DFT results

At the PET-OMat-S (machine-learned potential) level, Y5Co4Cu in P4/mmm shows a bulk modulus K of 82 GPa.

According to PET-OMat-S (machine-learned potential), Ga6AlSb7 in I-4m2 has a bulk modulus K of 46 GPa.

According to HSE, Pb2HfO4 in P42/mbc (on the lattice of Sn2HfO4) has a computed lowest direct band-gap energy E_dir of 3.178 eV.

At the SevenNet-l3i5 (machine-learned potential) level, MgInNO in Pmc21 shows a G_VRH of 42.15 GPa, a VRH-averaged elastic modulus E of 111.2 GPa, a Voigt-Reuss-Hill Poisson ratio ν_VRH of 0.319, a vL (polycrystal) of 5.718 km s⁻¹, a speed of sound (shear waves, polycrystal) of 2.949 km s⁻¹ and a θD from elastic constants of 403.3 K.

According to HSE12, KNa2As in Fm-3m has a computed bandgap of 1.5 eV.

According to r²SCAN+D3(BJ), Ga2AlB2N5 in Cm has a me* of 0.40 m_0.

According to r²SCAN+D3(BJ), Cl3F in Cmc21 (at 8 GPa) has a V/N of 17 Å³ per atom.

At the GGA-PBEsol level, ZrSi5C6 in R3 shows a c13 of 93.46 GPa, a c33 of 360.5 GPa, a c44 of 124.5 GPa, a Voigt-Reuss-Hill Poisson ratio ν_VRH of 0.241, a vL (polycrystal) of 9.889 km s⁻¹ and a speed of sound (shear waves, polycrystal) of 5.774 km s⁻¹.